| compound | symmetry | method | calculated energy gap [eV] |
|---|---|---|---|
| Na2InUBr8 | P2/m | r2SCAN+U | 0.62 |